First-principles data

r²SCAN gives full-Heusler TiFe2Si an isotropic aggregate V_P of 8.320 km/s, a polycrystalline transverse sound velocity of 4.973 km/s and a Debye temperature from elastic wave velocities of 731.5 K. PBEsol predicts that a Br-on-Se substitution in Bi3 Se2 Te2 (space group No. 12) (16.7% Br) has a length of lattice vector a of 14.10 Å, a b of 4.422 Å, a c-axis lattice parameter of 7.356 Å, a mean dopant-site bond length (CN = 5) of 3.181 Å and a relative variation of the volume per atom of 1.308 %. HSE06 gives a Mo-on-Ti substitution in Ni1 Ti2 W1 (space group No. 225) (1 in 16) a substitutional energy of 0.71 eV. PET-OMat-S (machine-learned potential) predicts that the (1 0 0) Mn1 Si2 V1 Y1 surface (space group No. 119) (7.6 Å film) has a specific surface energy of 1.88 J m-2. HSE06+D3 predicts that a nanosheet of I6 Li2 Te1 (space group No. 148) (1 layer) has a VBM depth below vacuum of 6.90 eV. vdW-DF3-opt2 predicts that O1 Zn1 Zr3 (space group No. 63) has a cell volume per atom of 16.7 Å^3/atom. HSE06 gives a Ti-on-La substitution in Fe1 La2 Li1 O6 (space group No. 148) (1 in 8) (remark: not the ground state) a length of lattice vector a of 5.455 Å, a c-axis lattice parameter of 13.12 Å, a mean dopant-site bond length (CN = 9) of 2.332 Å and a relative variation of the volume per atom of 0.783 %. r²SCAN gives Mo1 Ta4 (space group No. 87) a cell volume per atom of 17.5 Å^3/atom.